Computed values

SevenNet-0 (machine-learned potential) run on HgMg₃S₂Se₂ (P3m1) finished: ΔEf = -1.01 eV atom⁻¹